β-Si3N4(0001) with surface Si-H and NH densities of 6.0 and 6.0 nm⁻², etch step (*N)2(*NH)SiH + HF(g) + HF(g) → (*N)2SiHF···*NH2 + HF(g) (HF adding across the Si-N back bond (to *NH), with a second HF as the proton's relay), simulation cell of 1.50 nm² by r²SCAN+rVV10 (remark: not checked against measurements) -> co-adsorption energy of both molecules before reaction (negative if bound) -1.05 eV, reaction energy (from the separated reactants to the separated products) -0.01 eV, reaction energy (from the separated reactants to the adsorbed products, before desorption) -0.59 eV, desorption energy of the gaseous product 0.58 eV
hydroxylated α-quartz SiO2(0001) (9.7 geminal silanols/nm²), etch step (*O)2SiF(OH) + HF(g) + NH3(g) → (*O)2SiF2 + H2O(g) + NH3(g) (HF replacing OH, with NH3 as the proton's relay), simulation cell of 1.44 nm² by RPBE//r²SCAN+rVV10 (remark: not checked against measurements; a proton is already shared or passed in the adsorbed state) -> co-adsorption energy of both molecules before reaction (negative if bound) -0.68 eV